{"compound": "Ga4PAs2Sb", "space_group": "P-42m", "method": "SCAN+rVV10", "CBM effective mass [m0]": 0.04}
{"compound": "K2GeMoN4", "space_group": "I-4", "method": "DFT-r2SCAN", "CBM effective mass [m0]": 1.12}
{"compound": "Mg4SiGeO8", "space_group": "F-43m", "method": "DFT-r2SCAN", "CBM effective mass [m0]": 0.38}
{"compound": "CsRb3Se2", "space_group": "P-4m2", "method": "WC", "CBM effective mass [m0]": 0.32}
{"compound": "ZnSiO3", "space_group": "P-1", "method": "DFT-r2SCAN", "CBM effective mass [m0]": 0.44}
{"compound": "Al3PAsSb", "space_group": "Cm", "method": "mBJ", "CBM effective mass [m0]": 0.38}
{"compound": "SrBaH3Cl", "space_group": "C2/m", "method": "optB88-vdW", "remark": "doubtful", "CBM effective mass [m0]": 0.59}
{"compound": "Hf2La2O7", "space_group": "C2/m", "method": "DFT-PBEsol", "CBM effective mass [m0]": 0.52}
{"compound": "AuLaS2O", "space_group": "P21", "method": "DFT-PBEsol", "remark": "doubtful", "CBM effective mass [m0]": 1.50}
{"compound": "LiRbSO4", "space_group": "F-43m", "method": "DFT-PBEsol", "CBM effective mass [m0]": 0.60}
{"compound": "LiN3", "space_group": "R-3m", "method": "DFT-PBEsol", "CBM effective mass [m0]": 1.64}
{"compound": "Al2Ga2InSb5", "space_group": "I-4m2", "method": "DFT-r2SCAN", "CBM effective mass [m0]": 0.06}
{"compound": "Ag3K3AsP", "space_group": "R3m", "method": "DFT-PBEsol", "CBM effective mass [m0]": 0.26}
{"compound": "Na2AgAuF8", "space_group": "Fmmm", "method": "DFT-r2SCAN", "remark": "doubtful", "CBM effective mass [m0]": 2.30}
{"compound": "Cs3F2Br", "space_group": "P-3m1", "method": "DFT-r2SCAN", "CBM effective mass [m0]": 0.42}
{"compound": "Ag4Sr3BaP2As2", "space_group": "Cm", "method": "DFT-r2SCAN", "CBM effective mass [m0]": 0.05}
{"compound": "Sc3AlO6", "space_group": "R3", "method": "DFT-r2SCAN", "remark": "doubtful", "CBM effective mass [m0]": 2.39}
{"compound": "Pb2CdSnTe4", "space_group": "R-3m", "method": "DFT-r2SCAN", "CBM effective mass [m0]": 0.13}
{"compound": "Rb4OCl2", "space_group": "I4/mmm", "method": "N12", "CBM effective mass [m0]": 0.45}
{"compound": "RbNaMg2As2", "space_group": "P4mm", "method": "OFR2", "CBM effective mass [m0]": 0.15}
{"compound": "AlHg2CuSe4", "space_group": "I-42m", "method": "DFT-HSE06", "CBM effective mass [m0]": 0.09}
{"compound": "ZrSc2ZnN4", "space_group": "I-4", "method": "WC", "CBM effective mass [m0]": 5.44}
{"compound": "Al2AsSb", "space_group": "P-4m2", "method": "DFT-HSE06", "CBM effective mass [m0]": 0.18}
{"compound": "BiLi4K2Sb", "space_group": "Pmm2", "method": "HISS", "CBM effective mass [m0]": 0.22}
{"compound": "AuSr2P", "space_group": "R3m", "method": "DFT-r2SCAN", "CBM effective mass [m0]": 0.40}
{"compound": "C6N6O3", "space_group": "P63/m", "method": "DFT-r2SCAN", "CBM effective mass [m0]": 2.68}
{"compound": "BiIn2SbSe4Te2", "space_group": "Cm", "method": "HSE06+D3(BJ)", "remark": "doubtful", "CBM effective mass [m0]": 0.23}
{"compound": "Au4Rb5CsI2", "space_group": "C2", "method": "DFT-PBEsol", "CBM effective mass [m0]": 0.44}
{"compound": "WSnK2O6", "space_group": "Fm-3m", "method": "DFT-HSE06", "remark": "doubtful", "CBM effective mass [m0]": 1.79}
{"compound": "half-Heusler BiFeNb", "method": "DFT-r2SCAN", "CBM effective mass [m0]": 0.35}
{"compound": "Ge2Te5", "space_group": "C2/m", "method": "DFT-HSE06", "CBM effective mass [m0]": 0.06}
{"compound": "PtTeCl2", "space_group": "P-1", "method": "r2SCAN+rVV10", "CBM effective mass [m0]": 0.57}